Computed values

(110) Pd₅NbMg₄ surface (space group P4/mmm, tetragonal), 8.3-Å-thick slab; r²SCAN; mean distance to the closest neighbouring atom: 2.683 Å; slab thickness between the outermost nuclei: 6.779 Å; minimum distance between any two atoms: 2.631 Å
(110) NiIrTiSc surface (space group F4̄3m, cubic), 4.4-Å-thick slab; HSE (remark: doubtful: it includes the strain energy of another functional's geometry); surface energy: 1.50 J m⁻²
Zn₆NiIrBa₂ (space group R3̄m, rhombohedral); GGA-PBEsol; B0: 64 GPa
(110) CoCrTi₂ surface (space group P4/mmm, tetragonal), 4.2-Å-thick slab; GGA-PBEsol; work function φ: 4.08 eV